First-principles data

1. Mn6PdAu2 (#139): DFT-r2SCAN density 9.86 g/cm³, energy relative to competing phases 66 meV/atom, cohesion energy 3.65 eV/atom, DOS at E_F 0.47 per eV per atom
2. HfVO3 (#161): r²SCAN+U density 7.87 g/cm³, energy relative to competing phases 34 meV/atom
3. LaCu4Zn (#65): DFT-r2SCAN density 7.92 g/cm³, cohesion energy 3.69 eV/atom, DOS at E_F 0.661 per eV per atom
4. lithium hexafluoroantimonate (#148): DFT-PBE density 3.42 g/cm³, energy relative to competing phases -134 meV/atom, cohesion energy 3.91 eV/atom